Simulation summary

The (100) surface plane of orthorhombic Hg3KPd2 [Cmcm] was studied in r²SCAN, where its CO adsorption energy (r2SCAN) equals -1.01 eV.
Ca2GaPN4 [I-4] was studied in r²SCAN, where its average volume per atom equals 12 Å^3/atom.
Within r2SCAN+U, at the ground state's structure, BaHCl3 [P21/m] is found to have an estimated depth of the Ce³⁺ 5d level below the conduction band edge of 2.47 eV.
Within r2SCAN+rVV10, the (213) surface plane of tetragonal Rb2SnTe5 [I4/mcm] is found to have an E_surf of 0.4 J m⁻².
Within PBEsol, the (001) surface plane of orthorhombic CuOTi3 [Cmcm] is found to have an E_surf of 2.2 J m⁻².
tetragonal Si2TaZr2 [P4/mbm] was studied in r²SCAN, where its crystallographic density D_x equals 7.91 g/cm3, its E_compound − E_competing phases equals -12 meV per atom, its atomization energy per atom equals 6.60 eV atom⁻¹ and its D(E_F) equals 0.35 per eV per atom.
Within r2SCAN+rVV10, orthorhombic Hf4O [Cmce] is found to have an average volume per atom of 18 Å^3/atom.
cubic AlAs8Ga7 [F-43m] was studied in r2SCAN+rVV10, where its formation enthalpy equals -0.5 eV atom⁻¹.
Within the study of a defect in HSE06 (with r2SCAN+rVV10's lattice and size correction), substitutional Ge on the Bi site (Ge_Bi) in tetradymite (Bi14S8Te13) is found to have a donor level below the CBM (HSE06) of 0.45 eV, a defect acceptor charge transition level (CTL) relative to E_V from the HSE06 hybrid functional of 0.38 eV and a HSE06 ionization energy of the deepest defect level, measured from the nearer band edge of 0.38 eV.
MoSi2-type Al2Fe (NM calculation) was studied in r²SCAN, where its G equals 132 GPa and its modulus of elasticity equals 312 GPa.
The (010) surface plane of orthorhombic europium(III) iodide [Cmcm] was studied in r2SCAN+rVV10, where its E_surf equals 0.1 J m⁻².
Within r²SCAN, the (001) surface of Pr3BiO4Br4 [P4mm] is found to have an E_surf of 0.1 J m⁻².
orthorhombic Cu5Ge2 [Cmcm] was studied in revTPSS, where its average volume per atom equals 13 Å^3/atom.
Within r²SCAN, tetragonal CaGe2Pd4 [P42/mnm] is found to have an average volume per atom of 17 Å^3/atom.
Within r2SCAN+rVV10, orthorhombic K2Se4Zn3 [Ibam] is found to have a G of 14 GPa and a modulus of elasticity of 36 GPa.
The (110) surface plane of tetragonal MoSi4W [P4/mmm] was studied in PET-MAD, on structures that it relaxed and DFT didn't (remark: on (110), O next to W, H to Si and W), where its activation energy for H2O* dissociation (ML potential energies and geometries) equals 0.97 eV, its transition-state energy for H2O dissociation (MLIP energies and geometries) equals -0.06 eV and its co-adsorption energy of neighbouring H2O fragments from a machine-learning interatomic potential at its own optimised geometries equals -0.64 eV.